Computed values

Calculations on Ca2BiF (P21/c, no. 14) with r²SCAN+rVV10 yield a hole effective mass along the c axis of 0.30 mₑ, an effective mass of holes in the b direction of 0.53 mₑ and a m_h* normal to the bc plane of 46 mₑ.